Calculated properties

According to LAK on r2SCAN geometries, an O atom (bonded to 2 In and 2 Zn; to 3 In and 1 Zn without the defect; 2.26 Å from the defect) at an O vacancy holding one H (charge +1; as H on metal; the missing O was bonded to 1 In and 3 Zn; nearest metals Zn at 1.9 Å, Zn at 2.3 Å, In at 2.6 Å, Zn at 2.9 Å and Ga at 3.2 Å) in amorphous InGaZnO₄ quenched at 270 K/ps (remark: such values missed their lab check; a learned potential made the glass; includes a lasting rearrangement of the glass) has a ¹⁷O QCC (C_Q) of 2.56 MHz.